[DD-PBE0 on HSE06 geometries] 2H-aluminum nitride, Tc_Al defect, charge -2, spin 2, about Cs symmetry, nucleus: Tc with 4 N at 2.13 to 2.28 Å, part of the defect and with the most spin (remark: not checked against measurements): CQ(⁹⁹Tc) = 34.0 MHz
[HSE06] monoclinic zirconia, Tc_Zr defect, charge +2, spin 1/2, about C1 symmetry, nucleus: Tc with 7 O at 1.81 to 2.34 Å, part of the defect and with the most spin (remark: not checked against measurements): CQ(⁹⁹Tc) = 65.2 MHz, EFG asymmetry parameter η = 0.59